* magnesium aluminum oxide spinel (Fd-3m, #227), point defect Be_Mg: DD-RSH-CAM (remark: the carriers may be the host's own; a charge may not be stable) maximum stable charge state 2 e
* BiSbTe3 (P2/m), C on Bi's site, an ordered alloy: r2SCAN+rVV10 with HSE06 band edges (remark: this method missed its lab check) maximum stable charge state 1 e, lowest stable charge state q -1 e
* cadmium telluride (CdTe), point defect Cu_i: r2SCAN+rVV10 with HSE06 band edges (remark: a lower state may be missing) maximum stable charge state 1 e, lowest stable charge state q 0.00 e
* GaAl7N8 (Cm), Mg on Al's site, an ordered alloy, on the 2a site with 4 N neighbours at a mean 1.90 Å: DD-RSH-CAM (remark: a further charge may be stable; this method missed its lab check) maximum stable charge state 1 e
* cubic zinc(II) sulfide, point defect Sr_Zn: hybrid DFT (HSE06) maximum stable charge state 1 e, lowest stable charge state q 0.00 e
* YAl3N4 (Cm, #8), point defect Nb_Al, an ordered alloy, on the 2a site with 4 N neighbours at a mean 1.95 Å: r2SCAN with HSE06 band edges maximum stable charge state 2 e, lowest stable charge state q 0.00 e
* ceria (CeO2) (Fm-3m), interstitial Pd: hybrid DFT (HSE06) (remark: a lower state may be missing; a further charge may be stable; this method missed its lab check) maximum stable charge state 4 e, lowest stable charge state q -1 e
* cristobalite-like germanium diselenide (I-42d, #122), point defect Bi_Se: r2SCAN+rVV10 with HSE06 band edges (remark: this method missed its lab check) maximum stable charge state 1 e, lowest stable charge state q -1 e
* ScAl7N8 (Cm), Ca on Al's site, an ordered alloy, on the 2a site with 4 N neighbours at a mean 1.91 Å: hybrid DFT (HSE06) (remark: a further charge may be stable; not checked against measurements) maximum stable charge state 1 e, lowest stable charge state q -1 e
* Ga3AlP4 (P-43m, #215), point defect Na_i, an ordered alloy: DD-RSH-CAM (remark: a lower state may be missing; this method missed its lab check) maximum stable charge state 1 e, lowest stable charge state q 0.00 e
* MgZn3Se4 (P-43m), interstitial Ar, an ordered alloy: hybrid DFT (HSE06) (remark: the carriers may be the host's own; a lower state may be missing; the guest may have taken a host atom's site; a further charge may be stable; this method missed its lab check) maximum stable charge state 2 e
* orthorhombic SBT (Cmc21, #36), point defect K_i: hybrid DFT (HSE06) (remark: a lower state may be missing; this method missed its lab check) maximum stable charge state 1 e, lowest stable charge state q 0.00 e
* InAl7N8 (Cm, #8), point defect Pb_Al, an ordered alloy, on the 2a site with 4 N neighbours at a mean 1.91 Å: hybrid DFT (HSE06) (remark: this method missed its lab check) maximum stable charge state 1 e, lowest stable charge state q -1 e
* GaAl3P4 (P-43m, #215), point defect Nb_Ga, an ordered alloy: hybrid DFT (HSE06) (remark: a charge may not be stable) maximum stable charge state 2 e
* vacancy of Mo beside O on Te's site in free-standing monolayer 2H-MoTe2: hybrid DFT (HSE06) (remark: a charge is only barely stable) highest stable charge state 1 e, minimum stable defect charge q_min -2 e
* MgZn7Se8 (F-43m), In on Zn's site, an ordered alloy, on the 4b site with 4 Se neighbours at a mean 2.47 Å: DD-RSH-CAM (remark: a lower state may be missing; a further charge may be stable; this method missed its lab check) maximum stable charge state 1 e
* cubic strontium titanium oxide (Pm-3m, #221), point defect Pd_Sr: DD-RSH-CAM maximum stable charge state 2 e, lowest stable charge state q -2 e
* B-Nb2O5 (C2/c), Er on Nb's site: DD-RSH-CAM (remark: a further charge may be stable) maximum stable charge state 0.00 e, lowest stable charge state q -2 e
* Zn4SeS3 (P-43m), interstitial Fe, an ordered alloy: DD-RSH-CAM (remark: a lower state may be missing; a further charge may be stable; this method missed its lab check) maximum stable charge state 2 e
* aluminum arsenide (AlAs), point defect Mo_Al: hybrid DFT (HSE06) maximum stable charge state 1 e
* In4AsP3 (P-43m), Br on P's site, an ordered alloy: DD-RSH-CAM maximum stable charge state 2 e, lowest stable charge state q 0.00 e
* tellurantimony (antimony tritelluride), point defect Mn_Sb: r2SCAN+rVV10 with HSE06 band edges (remark: a further charge may be stable; this method missed its lab check) maximum stable charge state 0.00 e, lowest stable charge state q -1 e
* Ga7AlAs8 (F-43m), Sr on Al's site, an ordered alloy: DD-RSH-CAM (remark: a further charge may be stable; this method missed its lab check) maximum stable charge state 0.00 e, lowest stable charge state q -1 e
* luzonite Ga3AlAs4 (P-43m), interstitial Mo, an ordered alloy: DD-RSH-CAM (remark: a lower state may be missing; this method missed its lab check) maximum stable charge state 2 e, lowest stable charge state q 0.00 e